Calculated properties

Formula & System & Method & Remark & Magnetic moment of the Mn solute [μB] \\
\hline
Σ27 (115)[1-10] symmetric tilt GB in fcc Cu containing Mn & taking the place of copper atoms, 1.0 solute atoms per square nanometre & LDA & may depend on the cell's size & 3.61 \\
Mn at the Σ5 CSL twist boundary on the (001) plane of fcc Ir & taking the place of iridium atoms, 1.35 solute atoms per square nanometre & LDA & - & 3.12 \\